We ran B3LYP-D4/C-PCM with no outer waters on aqueous [WF3(OH)2(H2O)]⁻ (octahedral, triplet) (remark: a species may have a lower form) and found that its length of the O–H bond to the most positive H atom is 0.974 Å, its zero-point energy is 148.8 kJ mol⁻¹ and its CN_W is 6.
When the Ir(C2H4)2(acac) adsorbate on Ir(211) in the presence of 7.7 pre-adsorbed CO per nm² (1.82 nm² cell, acac: acetylacetonate) is calculated with rev-vdW-DF2 (remark: this method missed its lab check on clean surfaces; it may split as it lands), the change in adsorption energy relative to the clean surface (positive = weaker binding) is 2.27 eV.